compound	symmetry	case	functional	driving force (−ΔE) for reaction with solid Fe [eV per Fe atom]	first-step iron uptake by weight of starting material [%]	energy released on O2 uptake [eV per molecule]	relative mass taken up as O2 in the first step [%]
YZrNi2	Pmmn	species: Fe O2	r2SCAN	0.06	25.0	12.48	8.1